| Crystal | System | Theory | Spin-up minus spin-down electron count in the atom's Voronoi cell [electrons] |
|---|---|---|---|
| diamond cubic silicon | substitutional Al atom next to a substitutional Pt atom, charge 0, spin 1/2, about C1 symmetry, nucleus: Si with 3 Si at 2.34 to 2.36 Å and 1 Pt at 2.35 Å, with the most spin | r2SCAN on HSE06 geometries | 0.192 |
| 4H-silicon carbide | B substitutional on Si next to a missing C atom, 4H polytype, charge 0, spin 1/2, on the hexagonal site of C and the quasi-cubic site of Si, about Cs symmetry, nucleus: Si with 3 C at 1.88 Å, with the most spin | PBEsol on HSE06 geometries | 0.345 |